Simulation summary

At the GGA-PBEsol level, a sheet of GaTe (remark: without LO-TO splitting) shows a highest-frequency Γ mode without LO–TO splitting of 288 cm^-1.
According to MACE-MPA-0 (machine-learned potential), Bi4NO4I (space group C2/m) (remark: without LO-TO splitting) has a highest-frequency Γ mode without LO–TO splitting of 485 cm^-1.